DFT results

[detailed balance with unit sticking on RPBE//rev-vdW-DF2] atomic Cl adsorbed on Al/Cu-terminated η2-CuAl(001) (axes b < c < a) (remark: the same calculation in rev-vdW-DF2 missed its lab check on binding energies): log10 of the desorption rate constant in s⁻¹ at 200 °C = -25.3, log10 of the desorption rate constant in s⁻¹ at 300 °C = -18.4, log10 of the desorption rate constant in s⁻¹ at 400 °C = -13.7
[detailed balance with unit sticking on r2SCAN+rVV10//rev-vdW-DF2] atomic Cl adsorbed on Al-terminated NiAl(100) (remark: the same calculation in rev-vdW-DF2 missed its lab check on binding energies): log10 of the desorption rate constant in s⁻¹ at 200 °C = -32.7, log10 of the desorption rate constant in s⁻¹ at 300 °C = -24.5, log10 of the desorption rate constant in s⁻¹ at 400 °C = -18.8
[detailed balance with unit sticking on RPBE//rev-vdW-DF2] chlorine adatom on the (110) face of RuAl with both aluminum and ruthenium in the terminating layer (remark: the same calculation in rev-vdW-DF2 missed its lab check on binding energies): log10 of the desorption rate constant in s⁻¹ at 200 °C = -18.6, log10 of the desorption rate constant in s⁻¹ at 300 °C = -12.8, log10 of the desorption rate constant in s⁻¹ at 400 °C = -8.8